First-principles data

Formula	System	Method	Remark	Result
hydroxyl-terminated α-Al2O3(0001), 15.3 bridging OH per nm²	reaction O-H* + O-SiH2(NEt2)* → (O)2SiH2* + HNEt2 (later ligand exchange; following O-H* + SiH2(NEt2)2 → O-SiH2(NEt2)* + HNEt2; the grafted Si is bonded to one O of the surface), 1.37 nm² cell	transition-state theory on r2SCAN+rVV10	this method missed its lab check on barriers; a higher saddle may lie on the way	log10(k/s⁻¹) at 100 °C 2.6; log10(k/s⁻¹) at 200 °C 4.6; log10(k/s⁻¹) at 300 °C 5.9; log10(k/s⁻¹) at 400 °C 6.8
H-terminated Ge(001)-(2×1) under −3.0% in-plane strain	reaction H* + H* → H2(g) (recombinative desorption; both atoms leave one Ge atom) with both atoms from the first of two neighbouring top atoms that aren't dimerised (GeH-H and GeH-H), 2.41 nm² cell	transition-state theory on r2SCAN+rVV10	this method missed its lab check on barriers	log10(k/s⁻¹) at 300 °C -0.2; log10(k/s⁻¹) at 400 °C 1.8; log10(k/s⁻¹) at 500 °C 3.4
β-Si3N4(10-10) with 4.5 NH2 and 4.5 NH per nm²	reaction NH2* + HCOOH → O2CH* + NH3 (surface group's replacement), 1.32 nm² cell	transition-state theory on RPBE//r2SCAN+rVV10	not checked against measurements; a barrierless path may exist	log10 k (s⁻¹) for barrier crossing from the adsorbed state, 300 °C 1.3; log10 k (s⁻¹) for barrier crossing from the adsorbed state, 400 °C 3.0
Al0.5Ga0.5As (110) surface, otherwise clean	reaction CH3* + H* → CH4(g) (recombinative desorption) at two bonded surface atoms (Ga-CH3 and As-H), 1.36 nm² cell	transition-state theory on r2SCAN+rVV10	this method missed its lab check on barriers; a higher saddle may lie on the way; one random arrangement of the alloy	log10(k/s⁻¹) at 400 °C 1.8; log10(k/s⁻¹) at 550 °C 3.8; log10(k/s⁻¹) at 700 °C 5.2
adsorbate-free Rh(111)	reaction C5H5* + H* → CpH (ligand's removal by adsorbed hydrogen; following CpH → C5H5* + H*), 0.99 nm² cell	transition-state theory on RPBE//r2SCAN+rVV10	not checked against measurements; its electronic state is in doubt; r2SCAN+rVV10's magnetism here may be an artefact; the products lie above the transition state	log10(k/s⁻¹) at 100 °C 1.2; log10(k/s⁻¹) at 200 °C 3.8; log10(k/s⁻¹) at 300 °C 5.4; log10(k/s⁻¹) at 400 °C 6.6
hydroxylated monoclinic HfO2(-111), with 2.3 terminal OH and 2.3 bridging OH per nm²	reaction O-H* + Si(nPr)(OMe)3 → O-Si(nPr)(OMe)2* + MeOH (first ligand exchange), 1.31 nm² cell	transition-state theory on ωB97M-V//r2SCAN+rVV10	r2SCAN+rVV10 missed its lab check on barriers; a lower path may exist	log10 k (s⁻¹) for barrier crossing from the adsorbed state, 100 °C 3.7; log10 k (s⁻¹) for barrier crossing from the adsorbed state, 200 °C 5.7; log10 k (s⁻¹) for barrier crossing from the adsorbed state, 300 °C 7.1; log10 k (s⁻¹) for barrier crossing from the adsorbed state, 400 °C 8.0
otherwise chlorine-terminated Si(001)-2×1 surface	reaction SiCl4(g) → SiCl3* + Cl* (dissociative adsorption) at the two atoms of one dimer (bare Si and bare Si), 2.36 nm² cell	transition-state theory on rev-vdW-DF2//r2SCAN+rVV10	r2SCAN+rVV10 missed its lab check on barriers	log10 k for the surface reaction of the adsorbed reactant (k in s⁻¹, 800 °C) 9.6; log10 k for the surface reaction of the adsorbed reactant (k in s⁻¹, 1000 °C) 9.9
H-passivated Si(001)-(2×1)	reaction H* + H* → H2(g) (recombinative desorption) at facing atoms of two dimer rows (Ge-H and Ge-H), 2.36 nm² cell	transition-state theory on r2SCAN+rVV10	this method missed its lab check on barriers; the path was followed in a higher electronic state	log10(k/s⁻¹) at 400 °C -1.2; log10(k/s⁻¹) at 600 °C 2.2; log10(k/s⁻¹) at 800 °C 4.3; log10(k/s⁻¹) at 1000 °C 5.8